TPSS gives hexagonal NiTaSi (No. 189) a density of states within about 0.4 eV of the Fermi level of 0.663 states/eV per atom. PBEsol gives a neutral Au vacancy in CaAuCuGe2 (I-4m2) (25-atom cell) a density of states within about 0.4 eV of the Fermi level of 0.385 states/eV per atom.